DFT results

[DFT-LDA] tin(IV) sulfide (SnS2), atomically thin sheet, biaxial strain ε∥ = +4%: electron effective mass = 0.39 mₑ
[PBE+U] Mg4Co6O13 (#42): lattice constant a = 12.06 angstrom, b-axis lattice constant = 12.06 angstrom, lattice parameter c = 8.540 angstrom